Simulation summary

Within PBEsol, the (11-20) surface of LaFeO3 in R-3c (8.2 Å film) is found to have a net spin moment of 0.70 μB/atom. Within r²SCAN, the Cr3Fe3GeAs2(10-10) surface in P-62m, #189 (15.3 Å thick film) is found to have a net spin moment of 1.90 μB/atom. Within HSE06, the SmSF(100) surface in P4/nmm, #129 (3.9 Å thick film) is found to have a net spin moment of 1.67 μB/atom. The (001) surface of MoGe2O6 in C2/c (5.3 Å film) was studied in HSE06, where its net spin moment equals 0.00 μB/atom.